Simulation summary

r2SCAN gives the point defect Ar(i) (q = 0) in tetragonal AlGa2ZnBa (I-4m2) (simulation box of 25 atoms) a D(E) averaged from about 0.4 eV below to about 0.4 eV above EF of 0.255 states/eV per atom.

r2SCAN gives the point defect Hf(Sc) in tetragonal PtRh2Sc (P4/mmm) (1 of 8 replaced) a D(E) averaged from about 0.4 eV below to about 0.4 eV above EF of 0.799 states/eV per atom.

r2SCAN+rVV10 predicts that the point defect Pb(Ag) (16-fold site) in rhombohedral Ag6Au7 (R-3m) (1 of 24 replaced) has a D(E) averaged from about 0.4 eV below to about 0.4 eV above EF of 0.258 states/eV per atom.

HSE06 predicts that tetragonal Ag2Mg6Ba (P4/mmm) has a D(E) averaged from about 0.4 eV below to about 0.4 eV above EF of 0.432 states/eV per atom.

r2SCAN-L predicts that the point defect Nb(Ti) (site 1 of 5) in trigonal TiAl (titanium monoaluminide) (P3m1) (1 of 20 replaced) has a D(E) averaged from about 0.4 eV below to about 0.4 eV above EF of 0.875 states/eV per atom.

r2SCAN+rVV10 gives the point defect Ni(Sb) (q = 0) (next to 3 Ni and 1 Sb) in rhombohedral AuNi3Sb8 (R-3) (simulation box of 48 atoms) a D(E) averaged from about 0.4 eV below to about 0.4 eV above EF of 0.405 states/eV per atom.

BEEF-vdW gives hexagonal Hf3C2Si (P6_3/mmc) a D(E) averaged from about 0.4 eV below to about 0.4 eV above EF of 0.270 states/eV per atom.

r2SCAN gives the point defect P(Bi) in rhombohedral Bi2YLa (R-3m) (1 of 14 replaced) a D(E) averaged from about 0.4 eV below to about 0.4 eV above EF of 0.135 states/eV per atom.

PBEsol predicts that monoclinic VTi2C2 (C2/m) has a D(E) averaged from about 0.4 eV below to about 0.4 eV above EF of 0.561 states/eV per atom.

SG4 predicts that the point defect In(Ga) in tetragonal Ga4Cu4Ca3 (I-42m) (1 of 12 replaced) has a D(E) averaged from about 0.4 eV below to about 0.4 eV above EF of 0.464 states/eV per atom.

r2SCAN+D3(BJ)-ATM+SOC gives the point defect Zn(Zr) (q = 0) (13-fold site) in tetragonal ZnAgZr4 (P4/mmm) (simulation box of 24 atoms) a D(E) averaged from about 0.4 eV below to about 0.4 eV above EF of 0.686 states/eV per atom.

r2SCAN gives the point defect Ni(Au) in tetragonal AgAu2Pd9 (P4/mmm) (1 of 4 replaced) a D(E) averaged from about 0.4 eV below to about 0.4 eV above EF of 1.054 states/eV per atom, a spin polarisation in the vicinity of the Fermi level of -24.02 % and a largest single-site spin moment (m_max) of 1.179 Bohr magnetons.

PBEsol gives trigonal ordered Hf1.5Zr0.5Al (P-3m1) a D(E) averaged from about 0.4 eV below to about 0.4 eV above EF of 0.870 states/eV per atom, a polycrystalline shear modulus in the Voigt-Reuss-Hill approximation of 62.14 GPa, a VRH Young's modulus of 158.3 GPa, a highest phonon frequency at q = 0 for the cell used in the calculation of 303.9 cm⁻¹, a mixing enthalpy with respect to P63/mmc Zr2Al and P63/mmc Hf2Al of 4.709 meV per atom and a Poisson's ratio νH in the Hill approximation of 0.274.

SOGGA gives tetragonal AlRh4Mn2Si (P4/mmm) a D(E) averaged from about 0.4 eV below to about 0.4 eV above EF of 0.362 states/eV per atom, a spin polarisation in the vicinity of the Fermi level of 51.82 %, a largest single-site spin moment (m_max) of 3.588 Bohr magnetons, a magnetocrystalline anisotropy per atom (positive favours an easy axis over an easy plane) of 0.008 meV per atom, a K_MCA (> 0 for an easy axis) of 0.099 MJ/m³ and an atomic orbital magnetic moment (most magnetic element) of 0.021 Bohr magnetons.

mBEEF gives Zr substituting for Ca in CaYPd6 (P4/mmm) (1 in 4) a D(E) averaged from about 0.4 eV below to about 0.4 eV above EF of 0.690 states/eV per atom.

BEEF-vdW gives the point defect B(i) (q = 0) in monoclinic Au2CuTe4 (C2/m) (simulation box of 28 atoms) a D(E) averaged from about 0.4 eV below to about 0.4 eV above EF of 0.469 states/eV per atom.